Calculated properties

According to GGA-PBE, B2 PdBe in No. 221 has a D(E) averaged from about 0.2 eV below to about 0.2 eV above EF of 0.422 states/eV per atom and an average Fermi velocity of 5.981 10⁵ m/s.
At the GGA-PBEsol level, trigonal Ga8As7P in No. 156 shows a wavenumber of the lowest-lying optical phonon at the Brillouin zone centre (negative if imaginary) of 30.33 cm^-1.
At the vdW-DF-cx level, LiLaSb2O7 in I-4m2 (-4.5% biaxial strain in the (001) plane, other dimensions held) shows a calculated smallest direct gap of 0.640 eV.
According to SevenNet-l3i5 (machine-learned potential), MgCdTe2 in R3m has an energy relative to the Cm phase of -1.81 meV atom⁻¹.
According to rVV10, hexagonal NbMoTe4 in No. 187 has a volume of 27.2 A^3/atom.
At the r²SCAN level, orthorhombic H2Mg2SiO5 in No. 44 shows a volume of 11.5 A^3/atom.
At the PET-OMat-S (machine-learned potential) level, ZrTaNbN3 in Amm2 (remark: without LO-TO splitting) shows an ω_max(Γ) of 642 cm^-1.
At the PET-OMat-S (machine-learned potential) level, tetragonal BiFeO2S in No. 99 (+1.5% [110] uniaxial strain) shows a strain energy of 1.920 meV atom⁻¹ and a stress along the uniaxial loading direction (positive for tension) of 2.470 GPa.